Relaxed structures from a DFT study of the recoil ejection of Cl from the surface of initially bare Cu(110), then modified (added Cl: 5.6 per nm²)

They can include metastable forms, forms that only their symmetry keeps from distorting, and reference structures, such as a clean host or a free molecule. Many lattices were held, and may come from another functional. Learned potentials proposed many of the starting structures, and made any amorphous part.

A slab (4 Cl and 64 Cu atoms), relaxed in r2SCAN with the first 24 atoms held:
68
Lattice="10.07 0 0 0 7.1206 0 0 0 24.6" pbc="T T F"
Cu 1.259 1.78 2
Cu 3.776 1.78 2
Cu 6.294 1.78 2
Cu 8.811 1.78 2
Cu 1.259 5.34 2
Cu 3.776 5.34 2
Cu 6.294 5.34 2
Cu 8.811 5.34 2
Cu 0 0 3.259
Cu 2.518 0 3.259
Cu 5.035 0 3.259
Cu 7.552 0 3.259
Cu 0 3.56 3.259
Cu 2.518 3.56 3.259
Cu 5.035 3.56 3.259
Cu 7.552 3.56 3.259
Cu 1.259 1.78 4.517
Cu 3.776 1.78 4.517
Cu 6.294 1.78 4.517
Cu 8.811 1.78 4.517
Cu 1.259 5.34 4.517
Cu 3.776 5.34 4.517
Cu 6.294 5.34 4.517
Cu 8.811 5.34 4.517
Cu 2.523 0 5.803
Cu 5.03 0 5.803
Cu 7.558 0 5.803
Cu 10.065 0 5.803
Cu 0.006 3.561 5.803
Cu 2.512 3.561 5.803
Cu 5.041 3.561 5.803
Cu 7.547 3.561 5.803
Cu 1.259 1.773 7.061
Cu 3.776 1.787 7.061
Cu 6.294 1.773 7.061
Cu 8.811 1.787 7.061
Cu 1.259 5.347 7.062
Cu 3.776 5.334 7.062
Cu 6.294 5.347 7.062
Cu 8.811 5.334 7.062
Cu 0.002 0 8.367
Cu 2.516 0 8.367
Cu 5.037 0 8.367
Cu 7.551 0 8.367
Cu 2.519 3.561 8.367
Cu 5.034 3.56 8.367
Cu 7.554 3.56 8.366
Cu 10.068 3.561 8.367
Cu 1.259 1.804 9.602
Cu 3.776 1.756 9.601
Cu 6.294 1.804 9.601
Cu 8.812 1.756 9.602
Cu 1.259 5.317 9.601
Cu 6.293 5.317 9.601
Cu 3.777 5.364 9.601
Cu 8.811 5.365 9.601
Cu 2.528 0.001 10.863
Cu 5.026 0 10.864
Cu 7.562 0.001 10.865
Cu 10.061 0.001 10.864
Cu 0.009 3.559 10.864
Cu 2.508 3.559 10.864
Cu 5.044 3.56 10.864
Cu 7.543 3.559 10.862
Cl 3.776 3.56 12.684
Cl 8.809 3.603 12.682
Cl 1.261 7.085 12.683
Cl 6.293 7.117 12.685
